Calculated properties

Compound  Symmetry  Case  Method  Maximum distance from Po to its first-shell neighbors [Å]  (001) out-of-plane strain [%]
CuRb2Po2  Ibam, no. 72  ε_biax = +1.5% in the (001) plane  r2SCAN meta-GGA  2.716  -0.770